orthorhombic BaZnO2 (barium zinc oxide) (No. 63) was studied in r²SCAN shifted to the HSE06 gap, where its refractive index along the a axis at 589 nm equals 2.04, its real part of the refractive index for E ∥ b at 589 nm equals 2.01 and its real part of the refractive index for E ∥ c at 589 nm equals 1.96.